Q: What does r2SCAN meta-GGA give for Cr at the Sc position in cubic ScAl [Pm-3m, cubic]?
A: The Cr Bader charge is -0.13 e, the local magnetic moment on Cr is 3.54 μ_B, the relaxation volume ΔV_rel is -6.5 Å³, the nearest Cr–Al separation is 2.75 Å and the nearest Cr–Sc separation is 3.39 Å.

Task: estimate the r2SCAN meta-GGA result for Cr migration by the interstitial mechanism in NbN [P-6m2].
Answer: Bader charge of Cr in the lowest-energy configuration 0.23 e, magnetic moment of the chromium atom in the minimum-energy configuration 0 μ_B, defect relaxation volume in the ground state 16.7 Å³ and shortest Cr-N distance in the lowest-energy state 1.71 Å

Task: estimate the r2SCAN meta-GGA result for Cr diffusion via vacancies in cubic RuSi [Pm-3m, cubic] (on Si's site, paired with a vacancy of Si).
Answer: Bader charge of Cr in the lowest-energy configuration 0.95 e, magnetic moment of the chromium atom in the minimum-energy configuration 2.43 μ_B, defect relaxation volume in the ground state -4.9 Å³, shortest Cr-Ru distance in the lowest-energy state 2.55 Å and shortest Cr-Si distance in the lowest-energy state 2.86 Å

Task: estimate the r2SCAN meta-GGA result for Cr on Ta's site at the coherent twin boundary on (112) in cubic Ta [Im-3m, cubic] (after sliding sideways from the ideal structure).
Answer: net atomic charge of Cr from Bader analysis, site nearest the fault plane -0.02 e, nearest-neighbour distance of Cr at the site closest to the fault plane 2.786 Å, Q_Bader(Cr), far from the fault -0.07 e, nearest-neighbor distance of Cr far from the fault 2.828 Å and V_rel (far from the fault) -4.2 Å³